First-principles data

Compound, Case, Functional, Remark, Result
supported Mo_2 cluster on bare IrO2(110), "lowest form found, unreacted with the surface", RPBE, the same calculation in r2SCAN+rVV10 missed its lab check; may include a change of the surface itself; rests on an intact structure that is metastable against reacting with the surface; the thin slab distorts, "cluster binding energy per atom vs. separated adatoms on the surface (positive = bound) 0.47 eV; binding energy of one atom to the rest of the adsorbed cluster, relative to an isolated adatom (positive if bound) 0.94 eV; ΔE per atom relative to bulk metal 0.86 eV; E_b/n relative to isolated gas-phase atoms (positive = bound) 4.79 eV"
Mo_2 cluster on W(110) with a 1/2 ML (2×1) O overlayer in threefold hollows, "lowest form found, including any reaction with the surface", RPBE, "the same calculation in r2SCAN+rVV10 missed its lab check; it reacts with the surface, and a lower structure may well be missing", cluster binding energy per atom vs. separated adatoms on the surface (positive = bound) 1.10 eV; ΔE per atom relative to bulk metal 0.74 eV